transition-state theory on ωB97M-V//r²SCAN+rVV10 with a CCSD(T) cluster correction run on hydroxylated α-cristobalite SiO2(101) with 4.9 single silanols per nm², etch step (*O)2SiF2 + HF(g) + NH3(g) → (*O)SiF3 + *OH + NH3(g) (HF breaking the Si-O back bond, with NH3 as the proton's relay; once the site has reacted with 1 HF), 1.63 nm² supercell (remark: r2SCAN+rVV10 missed its lab check on barriers; a higher saddle may lie on the way; the products lie above the transition state) finished: log10 of the kinetic constant in s⁻¹ for the adsorbed molecule passing over the barrier at 25 °C = 4.8, log10 of the kinetic constant in s⁻¹ for the adsorbed molecule passing over the barrier at 250 °C = 8.4, log10 of the kinetic constant in s⁻¹ for the adsorbed molecule passing over the barrier at 600 °C = 10.4